DFT results

We ran HSE on the (001) facet of CaIrP (P2_13) (film 9.2 angstroms in thickness) and found that its work function φ is 3.94 eV.
When the (0001) facet of AlSiTa (P3_212) (film 11.2 angstroms in thickness) is calculated with HSE, the work function φ is 3.98 eV.
When an isolated sheet of 2H-NbTe2 (layer count 2) is calculated with HISS, the work function φ is 5.35 eV.
When a (100) film of Pt2AgZn2 (about 7 Å thick (on the ordered crystal's own axes)) is calculated with r²SCAN, the work function φ is 4.79 eV.
When a thin (10-10)-oriented layer of Ca2In6Mg (with a thickness of about 11 Å, orientation given in the ordered crystal's own axes) is calculated with r²SCAN, the work function φ is 3.53 eV.
When the (100) facet of Co2Ge2Pd (P4/mbm) (film 10.2 angstroms in thickness) is calculated with GGA-PBEsol, the work function φ is 4.84 eV.
We ran GGA-PBEsol on the (110) facet of CuTeY2 (Cmcm) (film 7.9 angstroms in thickness) and found that its work function φ is 3.04 eV.
We ran GGA-PBEsol on the (100) facet of Ag2Pd3Pt (P2_1/m) (film 7.9 angstroms in thickness) and found that its work function φ is 5.28 eV.
When the (010) facet of Au3La3Y2 (Immm) (film 8.0 angstroms in thickness) is calculated with optPBE-vdW, the work function φ is 3.38 eV.
When the (110) surface of TiPt (P4/mmm) (17.7 Å film) is calculated with GGA-PBEsol, the work function φ is 4.40 eV.
We ran GGA-PBEsol on the (100) facet of Al2AuZr2 (P4/mbm) (film 9.8 angstroms in thickness) and found that its work function φ is 3.83 eV.
When the (110) facet of AgAuMn (I4mm) (film 4.7 angstroms in thickness) is calculated with r2SCAN+rVV10, the work function φ is 4.41 eV.